Simulation summary

otherwise H-passivated Si(001)-(2×1) surface, band of the Ge-N stretch of NH2 bonded to Ge (mixed with the wag of NH2 bonded to Ge; the higher in wavenumber of 2 such; one mode per cell) at the reacting site after the step NH3(g) → NH2* + H* (at the two atoms of one dimer (bare Ge and bare Ge)), 2.4 nm² cell by r2SCAN+rVV10 (remark: not checked against measurements; this method's intensities are noisy on Si and Ge, and weak ones by twofold or more; the product may have lower forms) => per-cell infrared absorption intensity for light polarized normal to the surface 0.2 km/mol
α-cristobalite SiO2(101) slab bearing 4.9 single silanols (≡Si-OH) per square nanometer of surface, band of the bend of OH bonded to Si (mixed with the motion of the slab's own bonds; Si-O stretch of OH bonded to Si; the higher in wavenumber of 2 such; 5 modes per cell) at the reacting site before the step O-H* + Si(nPr)(OMe)3 → O-Si(nPr)(OMe)2* + MeOH, 1.6 nm² cell by rev-vdW-DF2 (remark: not checked against measurements) => per-cell infrared absorption intensity for light polarized normal to the surface 100 km/mol